Simulation summary

When the gas-phase ligand exchange CoCl2 + Al(N(CH3)2)3 → Co(N(CH3)2)Cl + Al(N(CH3)2)2Cl is calculated with ωB97X-D3(BJ), the transition-state entropy at 298 K and 1 bar (relative to the separated reactants, quartet path) is -168.2 J/(mol K) and the zero-point contribution to the transition-state enthalpy (relative to the separated reactants, quartet path) is 7.6 kJ/mol.
We ran LAK on r2SCAN geometries on an In atom (bonded to 6 O; 3.45 Å from the defect) at an O vacancy holding two H (charge +2; as one H on metal and a hydroxyl; the missing O was bonded to 2 In, 1 Ga and 1 Zn; nearest metals In at 2.2 Å, Zn at 2.2 Å, In at 2.3 Å, Ga at 2.3 Å and In at 3.4 Å) in amorphous oxide with a metal composition of In:Ga:Zn = 5:1:3 (remark: such values missed their lab check, which had only other elements; a learned potential made the glass; the sign means little, as η is near 1) and found that its quadrupole coupling C_Q of ¹¹⁵In is 172 MHz.
We ran r2SCAN molecular dynamics on one impact of a neutral 15 eV Ar atom on initially bare Cu(111), after adding 9.1 Cl per nm² (incident along the normal, on a line that passes 0.84 Å from Cl 1.6 Å above the top and 0.17 Å from Cu 0.4 Å below the top, slab at 0 K, depths below the host's highest atom, negative above it) (remark: the total energy wasn't well conserved; one trajectory, not a mean) and found that its gain in potential energy (at 1.3 fs) is -0.01 eV, its gain in potential energy (at 8.9 fs) is 0.06 eV, its gain in potential energy (at 16.6 fs) is 0.89 eV, its gain in potential energy (at 24.9 fs) is 4.51 eV, its gain in potential energy (at 31.1 fs) is 6.40 eV and its gain in potential energy (at 38.7 fs) is 5.37 eV.
We ran optB88-vdW//rev-vdW-DF2 on the elementary step MoO<sub>2</sub>Br<sub>2</sub>* → MoO<sub>2</sub>Br* + Br* on B-covered Mo(110) with 23.2 preadsorbed B atoms per nm² (in-plane cell area 1.12 nm²) (remark: the same calculation in rev-vdW-DF2 missed its lab check on clean surfaces' barriers; a ligand has nearly left the adsorbed molecule; the saddle has no imaginary mode on a rigid slab) and found that its activation barrier from the adsorbed reactant is 0.07 eV.
We ran r2SCAN+rVV10 on r2SCAN geometries on one impact of a neutral 25 eV Cl atom on bare amorphous InGaZnO4 (incident along the normal, on a line that passes 0.86 Å from O 2.0 Å below the top and 1.02 Å from Zn 2.0 Å below the top, slab at 0 K) (remark: not checked against measurements; one trajectory, not a mean; a learned potential made the glass) and found that its lasting energy change (of the relaxed slab holding the Cl and whatever left it, at rest, over the untouched slab and the free projectile) is 2.53 eV.
We ran rev-vdW-DF2 on the dissociation of adsorbed RuCl₄ into adsorbed RuCl₃ and Cl on CO-precovered Ru(0001) (7.9 CO per nm²) (1.02 nm² cell) (remark: this method missed its lab check on clean surfaces' barriers) and found that its activation barrier from the adsorbed reactant is 0.36 eV, its energy of the transition state relative to the gas-phase reactant is -3.88 eV and its energy of the transition state less that on the clean surface, both relative to the gas is 2.03 eV.
When an O atom (bonded to 1 Ga and 3 Zn; 3.40 Å from the defect) at an O vacancy (charge +2; the missing O was bonded to 1 Ga and 3 Zn; nearest metals Zn at 2.1 Å, Ga at 2.3 Å, Zn at 2.5 Å, Zn at 2.7 Å and Zn at 2.9 Å) in amorphous Ga-Zn oxide (Ga:Zn = 1:2) is calculated with HSE06 on r2SCAN geometries (remark: such values missed their lab check; a learned potential made the glass; includes a lasting rearrangement of the glass), the quadrupole coupling C_Q of ¹⁷O is -2.46 MHz.
We ran LAK on r2SCAN geometries on cubic BN (F-43m) with Si on 3.12% of the B sites (2.7×10²¹ cm⁻³) (periodic array of neutral dopants, at the undoped r2SCAN lattice, no spin-orbit coupling) (remark: not checked against measurements) and found that its Fermi level above the conduction band edge is 0.712 eV.
We ran PBEsol on HSE06 geometries on the complex formed by an Al atom occupying a Zr lattice site and a N atom occupying an O lattice site (Al<sub>Zr</sub>–N<sub>O</sub>) in baddeleyite (zirconium(IV) oxide) (charge +3, spin 1/2, on the O site with 3 Zr at a mean 2.09 Å, about C1 symmetry, nucleus: Zr with 6 O at 2.01 to 2.28 Å and 1 N at 2.86 Å, 2.86 Å from the atom with the most spin) (remark: the isotropic part is numerically unsure by about 3 MHz; the isotropic part lacks core polarization) and found that its isotropic ⁹¹Zr hyperfine coupling a is 4.13 MHz.
We ran rev-vdW-DF2 on I-precovered (6.8 nm⁻²), Al-terminated θ-CuAl<sub>2</sub>(001) with adsorbed Al(CH<sub>3</sub>)<sub>2</sub>Cl (in-plane cell area 1.46 nm²) (remark: this method missed its lab check on clean surfaces; it binds differently on the clean surface) and found that its change in adsorption energy from the clean surface (positive if weaker) is 0.75 eV.
When an O atom (bonded to 2 In and 2 Ga at 1.91 to 2.33 Å) in indium gallium oxide (amorphous, 1 In per 5 Ga) (no defects, quench #5) is calculated with r2SCAN with semicore states (remark: such values missed their lab check; a learned potential made the glass), the quadrupole coupling C_Q of ¹⁷O is 2.75 MHz.
We ran optB86b-vdW on r2SCAN geometries on NbSi2 [P6222] and found that its energy of formation is -0.53 eV per atom. Experimentally, it has a formation enthalpy of -138.1 kJ/mol, or -0.4771 eV/atom (hexagonal, 298 K).
When a C atom (bonded to F and 2 C, and to Ta of the surface) of intact adsorbed hexafluorobutadiene on distorted form of the adsorbate-free c-TaN(100) surface (adsorbate coverage of 0.65 per nm²) is calculated with RPBE ΔSCF on r2SCAN+rVV10 geometries (remark: its lab check passed, but had no case like this; the thin slab distorts; the surface is metastable, as it has a lower form; the slab is probably too thin, so it may be 0.4 eV off; at best metastable, as a reacted form is lower), the core-level C 1s binding energy (from the Fermi level, calibrated to one measured line) is 286.75 eV.
When the complex formed by a C atom occupying an O lattice site and a La atom occupying a Hf lattice site (C<sub>O</sub>–La<sub>Hf</sub>) in ordered Hf<sub>0.5</sub>Zr<sub>0.5</sub>O<sub>2</sub> [Pc] (polar orthorhombic phase, Hf and Zr in alternate (001) planes, charge 0, spin 1/2, on the O site with 2 Hf and 2 Zr at a mean 2.19 Å, about C1 symmetry, nucleus: O with 2 Hf at 2.02 to 2.23 Å and 1 Zr at 2.14 Å, 2.83 Å from the atom with the most spin) is calculated with HSE06 hybrid DFT (remark: this charge is never the stable one), the principal ¹⁷O hyperfine value (smallest in size) is -3.48 MHz, the principal ¹⁷O hyperfine value (middle in size) is -3.67 MHz, the principal ¹⁷O hyperfine value (largest in size) is -13.9 MHz and the core-polarization part of the isotropic ¹⁷O hyperfine coupling is 2.60 MHz.
We ran PBEsol ΔSCF on r2SCAN+rVV10 geometries on a C atom (bonded to 3 H and C; one of 6 alike) of intact adsorbed W(NtBu)2(NMe2)2 on clean MgO(100) (adsorbate coverage of 0.57 per nm²) (remark: not checked against measurements) and found that its core-level C 1s binding-energy shift (relative to C bonded to 3 H and C in gaseous W(NtBu)2(NMe2)2) is -0.67 eV.
When an O atom (bonded to 3 Ga; 3.46 Å from the defect) at interstitial H (charge +1; as a hydroxyl; nearest metals Ga at 2.3 Å, In at 2.7 Å, Ga at 3.1 Å, In at 3.3 Å and Ga at 3.3 Å) in indium gallium oxide (amorphous, 1 In per 2 Ga) is calculated with LAK on r2SCAN geometries (remark: such values missed their lab check; a learned potential made the glass), the quadrupole coupling C_Q of ¹⁷O is 4.96 MHz.
When an O atom (bonded to 2 Ga and 2 Zn; to 1 Ga and 2 Zn without the defect; 2.85 Å from the defect) at an O vacancy holding one H (charge -1; as H on metal; the missing O was bonded to 2 Ga and 2 Zn; nearest metals Ga at 1.8 Å, Zn at 2.2 Å, Ga at 2.4 Å, Zn at 3.3 Å and Ga at 3.6 Å) in amorphous oxide with a metal composition of In:Ga:Zn = 1:3:2 is calculated with LAK on r2SCAN geometries (remark: such values missed their lab check; a learned potential made the glass; metals trap two of the electrons, and in HSE06 such forms are almost never as stable as charge +1), the quadrupole coupling C_Q of ¹⁷O is 1.21 MHz.
When the complex formed by a C atom occupying a Si lattice site and a Ge vacancy (C<sub>Si</sub>–V<sub>Ge</sub>) in zincblende Si<sub>0.5</sub>Ge<sub>0.5</sub> [F-43m] (alloy with ordered site occupancy, spin-only moment 0 μ_B at charge state 0, 1 μ_B at charge state -1) is calculated with HSE06 hybrid DFT (remark: the same atoms are lower as another defect; the spin is unsure; may be a broken-symmetry spin state; such values missed their lab check), the emission width at 0 K (electron capture at charge 0) is 0.06 eV and the emission width at 0 K (hole capture at charge -1) is 0.04 eV.
When Co substituting for Al at the Σ5 (210)[001] symmetric tilt grain boundary in CsCl-type NiAl (one solute atom per 0.73 nm²) is calculated with GGA-PBEsol (remark: not checked against measurements), the Rice-Wang change in the work of separation per solute atom (negative if embrittling) (solute left where the cleavage finds it) is 0.77 eV.
When a Ca substitutional (Ca<sub>Re</sub>) in hexagonal rhenium (Re) [P6<sub>3</sub>/mmc] is calculated with optB86b-vdW on r2SCAN geometries (remark: not checked against measurements; may not be converged with the cell's size), the solution energy (against bulk Ca) is 3.78 eV.
When (Zn, Sn) co-doped layered hexagonal GaN with 12.5% Zn and 12.5% Sn on the cation sites, layers held flat (fully relaxed, single Ga<sub>36</sub>Zn<sub>6</sub>Sn<sub>6</sub>N<sub>48</sub> SQS) is calculated with r2SCAN+rVV10, the volume per cation site is 23.22 Å³ and the c/a ratio is 1.424.
We ran PBEsol on HSE06 geometries on the complex formed by a Be substitutional and a N substitutional (Be<sub>C</sub>–N<sub>C</sub>) in cubic diamond (carbon) (charge 0, spin 1/2, about Cs symmetry, nucleus: C with 4 C at 1.53 to 1.55 Å, 2.41 Å from the atom with the most spin) and found that its isotropic ¹³C hyperfine coupling a is 13.0 MHz, its axial ¹³C hyperfine coupling b (A∥ = a + 2b) is 4.13 MHz and its net spin on the atom (in its Voronoi cell) is 0.029 electrons.
When an O atom (bonded to 3 In and 1 Zn; 3.67 Å from the defect) at an O vacancy with one H 3.3 Å away (charge -1; as H on metal; the missing O was bonded to 3 In and 1 Zn; the metals nearest to the vacant site are In at 1.7 Å, In at 2.1 Å, In at 2.5 Å, In at 2.7 Å and Zn at 3.7 Å) in amorphous oxide with a metal composition of In:Ga:Zn = 3:1:2 is calculated with LAK on r2SCAN geometries (remark: such values missed their lab check; a learned potential made the glass; it may ionize in a larger cell; metals trap two of the electrons, and in HSE06 such forms are almost never as stable as charge +1), the quadrupole coupling C_Q of ¹⁷O is -2.57 MHz.
When perovskite-phase CaTiO<sub>3</sub> with Cd occupying 1 of the Ca sites in 8 formula units (σ = 0, SG Pm) is calculated with HSE06 on r2SCAN+rVV10 geometries (remark: not checked against measurements), the calculated band gap is 4.02 eV.
When the 18 O atoms (those within 4 Å of the defect) at an O vacancy with one H 2.6 Å away (charge -1; as H on metal; the missing O was bonded to 3 In; the metals nearest to the vacant site are In at 1.9 Å, In at 2.2 Å, In at 2.3 Å, In at 2.9 Å and Zn at 3.2 Å) in amorphous oxide with a metal composition of In:Ga:Zn = 10:1:1 is calculated with r2SCAN meta-GGA (remark: not checked against measurements; a learned potential made the glass; it may ionize in a larger cell; metals trap two of the electrons, and in HSE06 such forms are almost never as stable as charge +1; without the cell's charged background, about 0.2 eV higher per unit of positive charge), the mean initial-state O 1s binding-energy shift (relative to the same atoms without the defect) is -0.11 eV.
We ran r2SCAN meta-GGA on Co in solid solution in orthorhombic iridium monosilicide (IrSi) [Pnma] (chemical potentials bounded by the elemental phases or spontaneous vacancy formation, competing compounds not considered) (remark: this method missed its lab check) and found that its equilibrium activation energy of diffusion by Ir vacancies, from its most stable site (Ir-rich) is 4.71 eV and its equilibrium activation energy of diffusion by Ir vacancies, from its most stable site (Si-rich) is 3.25 eV.
We ran r2SCAN+rVV10 on one H2O molecule in non-crystalline TiSi<sub>2</sub>O<sub>6</sub> (at one cell's bottleneck, in a ring of 1 Ti, 5 Si and 6 O atoms, centred 1.7 Å from the nearest atom of the undisturbed glass, closest contact H to O 1.68 Å) (remark: not checked against measurements; a learned potential made the glass) and found that its barrier to permeation (highest point of the easiest path through the glass, relative to the free gas) is 0.27 eV, its barrier to diffusion (highest point of the easiest path through the glass, relative to the lowest site) is 1.18 eV and its zero-point correction to the barrier to permeation is 0.12 eV.
When an In atom (bonded to 4 O; 2.73 Å from the defect) at interstitial H (charge +1; as a hydroxyl; nearest metals Ga at 2.4 Å, In at 2.6 Å, In at 2.7 Å, In at 2.9 Å and In at 3.1 Å) in indium gallium oxide (amorphous, 3 In per 1 Ga) is calculated with LAK on r2SCAN geometries (remark: such values missed their lab check, which had only other elements; a learned potential made the glass), the quadrupole coupling C_Q of ¹¹⁵In is 217 MHz.
We ran GGA-PBEsol on KTaO<sub>3</sub> crystallized in a perovskite lattice ((110) film at 0% biaxial strain, space group Pm-3m, pseudocubic axes a ≤ b, single domain at 0 K and fixed strain) (remark: the same calculation in r2SCAN+rVV10 missed its lab check; the soft mode is very sensitive to the pseudopotentials) and found that its lowest principal static permittivity is 302, its middle principal static permittivity is 316 and its highest principal static permittivity is 327.
When cubic Cu<sub>3</sub>Pd(111) surface [Pm-3m] (L12 structure, 17.0 Å slab, relaxed in the 1×1 cell, cut between atomic planes 2.12 Å apart, with Cu and Pd outermost on both sides, for the outermost Pd atom) is calculated with r2SCAN meta-GGA, the outward displacement from the bulk site is 0.03 Å, the lateral displacement from the bulk site is 0.00 Å, the Bader charge is -0.36 e and the shortest Pd-Cu distance is 2.599 Å.
We ran rev-vdW-DF2 on the reaction AlH₃Br* + ZrBr₃* → ZrHBr₃* + AlH₂Br* on Al-terminated D023-ZrAl₃(110) (remark: this method puts whole depositions too far uphill) and found that its reaction energy (each species adsorbed separately) is -0.79 eV.
When the GaSe monolayer supported on a polar α-In<sub>2</sub>Se<sub>3</sub>-like Ga<sub>2</sub>Se<sub>3</sub> monolayer (1×1 top layer, 1×1 polar bottom layer strained to fit, its intrinsic dipole pointing to GaSe above its fourfold side) is calculated with rev-vdW-DF2 (remark: not checked against measurements; sensitive to the choice of valence shells), the interlayer binding energy is 15.94 meV/Å² and the interlayer spacing between the facing atomic planes is 3.180 Å.